First-principles data

* InGaZnO4 in a low-density amorphous state at 5.24 g/cm³, In atom (bonded to 5 O; 3.40 Å from the defect) at an O vacancy holding one H (charge +1; as H on metal; the missing O was bonded to 2 In and 1 Ga; nearest metals Ga at 1.8 Å, In at 2.3 Å, In at 2.4 Å, Ga at 3.3 Å and In at 3.4 Å): r2SCAN (remark: such values missed their lab check, which had only other elements; a learned potential made the glass; the sign means little, as η is near 1) C_Q(¹¹⁵In) -153 MHz, ηQ 0.91
* amorphous In-Ga-Zn-O (In:Ga:Zn = 3:1:2), In atom (neighbours O at 2.11, 2.14, 2.15, 2.22, 2.31 and 2.44 Å; nearest metal Ga at 3.03 Å; 2.78 Å from the defect) at interstitial H (charge +1; as a hydroxyl; nearest metals In at 2.6 Å, In at 2.7 Å, In at 2.8 Å, Ga at 2.8 Å and In at 2.9 Å): HSE06 on r2SCAN geometries (remark: such values missed their lab check, which had only other elements; a learned potential made the glass) C_Q(¹¹⁵In) -251 MHz, ηQ 0.17
* amorphous In2O3, In atom (bonded to 4 O; to 5 O without the defect; 3.67 Å from the defect) at an O vacancy holding one H (charge +1; as H on metal; the missing O was bonded to 4 In; nearest metals In at 2.0 Å, In at 2.5 Å, In at 2.6 Å, In at 3.0 Å and In at 3.7 Å): r2SCAN (remark: such values missed their lab check, which had only other elements; a learned potential made the glass) C_Q(¹¹⁵In) 216 MHz, ηQ 0.79
* amorphous In-Ga-Zn-O (In:Ga:Zn = 2:1:1), In atom (bonded to 6 O; 3.44 Å from the defect) at an O vacancy holding one H (charge -1; as H on metal; the missing O was bonded to 1 In, 1 Ga and 1 Zn; nearest metals In at 2.2 Å, In at 2.6 Å, Ga at 3.3 Å, Zn at 3.6 Å and Ga at 3.8 Å): r2SCAN (remark: such values missed their lab check, which had only other elements; a learned potential made the glass; it may ionize in a larger cell; metals trap two of the electrons, and in HSE06 such forms are almost never as stable as charge +1; includes a lasting rearrangement of the glass) C_Q(¹¹⁵In) -137 MHz, ηQ 0.46